Simulation summary

spinel Y2ZnSe4 by PBE0 => calculated band-gap energy 1.8 eV
GeS2 (space group P42/nmc), freestanding sheet, 4 monolayers by PET-OMat-S+D3(BJ) (machine-learned potential) => energy of cleavage 0.3 J/m^2
In2AlGaN4 (space group Pm) by PBE => density 5.869 g cm⁻³, mean nearest-neighbour (NN) spacing 1.995 Å, lattice parameter a 5.859 Å, lattice constant b 3.363 Å, lattice parameter c 10.98 Å, interaxial angle β in the conventional cell 90.16 deg
Y3ScO6 (space group R3), Cd_Y center (site 3 of 3), on 1 of 9 sublattice sites by PBE => lattice parameter a 5.692 Å, lattice parameter c 14.99 Å, average distance from the dopant site to its 6 nearest neighbors 2.372 Å, relative change in mean atomic volume 0.204 %
NaNbO3, (10-11) slab, about 9 Å thick, with selenium in place of the outermost oxygen by PBEsol => E_vac − E_VBM 6.2 eV
NbVO5 (space group Cm), Ta substituting for Nb, 1 in 4 by B3LYP => calculated largest gap near E_F 3.458 eV, calculated occupied-unoccupied gap 3.458 eV
Ta2NbC3 (space group I4/mmm), neutral C_i center, simulation box of 30 atoms by PBE => DOS within ~0.4 eV of E_F 0.335 states/eV per atom
Li3PS4 (space group I-42m), neutral P_S center, simulation box of 32 atoms by AM05 => M_tot per cell 0.998 μ_B, max. atomic spin moment m_s 0.307 μ_B
ordered AlP0.5As0.5 (space group P3m1), Sn_Al center (next to 3 As and 1 P), on 1 of 18 sublattice sites by PET-OMat-S (machine-learned potential) => energy of substitution 1.4 eV
InCu3O2 (space group R-3m), (0001) surface, 13.0 Å film by PBEsol => mean nearest-neighbour (NN) spacing 1.930 Å, slab thickness between the outermost nuclei 10.64 Å, shortest interatomic distance d_min 1.819 Å
Ga4Sb3Bi (space group P-4m2), Si substituting for Ga (next to 2 Bi and 2 Sb), 1 in 16 by PBE => calculated occupied-unoccupied gap 0.000 eV
Mg2CdZnO4 (space group Cm), neutral Cd-on-Zn antisite (site 2 of 2), 32-atom cell by HSE06 => calculated largest gap near E_F 2.842 eV, calculated occupied-unoccupied gap 2.842 eV
ordered MgS0.8Se0.2 (space group I-4m2), P_S center (site 2 of 2), with 12.5% phosphorus by PBEsol => lattice parameter a 4.050 Å, lattice parameter c 28.68 Å, average distance from the dopant site to its 4 nearest neighbors 2.525 Å, relative change in mean atomic volume 1.296 %
KC (space group Immm), (100) slab, 9.3 Å thin film by PBEsol => conduction band minimum below the vacuum level 0.8 eV
Sc2AlN3 (space group Immm) by LAK => calculated smallest direct gap 2.281 eV
WN (space group P63/mmc), neutral V_N center, N-rich case, periodic cell with 32 atoms by PBEsol => formation enthalpy 1.4 eV
TiSiO4 (space group Cmmm), (010) slab, 12.5 Å thin film by PBE+U => calculated band-gap energy 1.5 eV
InGaPSb (space group P3m1), As_P center (next to 1 Ga and 3 In), on 1 of 8 sublattice sites by PBE+D3 (remark: doubtful: it includes the strain energy of another functional's geometry) => energy of substitution 0.0 eV
BiSbS3 (space group Cm) by r2SCAN+rVV10 => average volume per atom 26 Å3/atom
low quartz (SiO2), (0001) slab, 14.7 Å thin film by PBE => E_vac − E_VBM 8.4 eV; vs measured: SiO2 (amorphous): ionisation energy = 9.4 eV
Ga4AlP4As (space group Imm2) by MS2 => calculated smallest direct gap 1.782 eV
Fe3Co2 (space group Fmmm), (010) surface, 7.9 Å film by r2SCAN => magnetization M 2.4 μ_B/atom
PdTe2 (space group P-3m1), (10-10) surface, 7.1 Å film by rev-vdW-DF2 => DOS within ~0.2 eV of E_F 0.264 states/eV per atom
In2Al3Ga3N2As6 (space group C2) by PBEsol0 => calculated band-gap energy 0.0 eV
HgSbS3, freestanding sheet by PBEsol => calculated band-gap energy 1.3 eV
Al2GaNb3N8 (space group Pm) by PBE => alloy formation enthalpy from the Pm parent compounds Ga3Nb3N8 and Al3Nb3N8 -1.219 meV atom⁻¹
TiSiC2 (space group P3m1), B substituting for C (next to 3 Si and 1 Ti), 6.25% B by r2SCAN => lattice parameter a 3.219 Å, lattice parameter c 10.56 Å, average distance from the dopant site to its 4 nearest neighbors 2.030 Å, relative change in mean atomic volume 1.261 %
ordered Si0.5Ge2.5N4 (space group Pm), neutral V_N center (site 3 of 8), simulation box of 28 atoms by PBEsol (remark: doubtful) => M_tot per cell 0.165 μ_B, max. atomic spin moment m_s 0.028 μ_B
orthorhombic TlI, freestanding sheet, 1 layer thick by HSE06@PBE => calculated band-gap energy 3.4 eV; vs measured: bulk TlI (Cmcm): band gap = 2.79 eV
orthorhombic NaBF4, (001) slab, 13.7 Å thin film by PBE+D3 (remark: doubtful: it includes the strain energy of another functional's geometry) => γ_surf 0.2 J/m^2
Cs2NaAlCl6 (space group Fm-3m), neutral V_Cs center, 30-atom supercell, elemental reference states by MACE-MPA-0+D3(BJ) (machine-learned potential) => formation enthalpy 5.0 eV
KRbLa2Sn4O12 (space group I4/mmm) by HSE06 (remark: doubtful: it includes the strain energy of another functional's geometry) => alloy formation enthalpy from the P4/mmm parent compounds RbLaSn2O6 and KLaSn2O6 0.246 meV atom⁻¹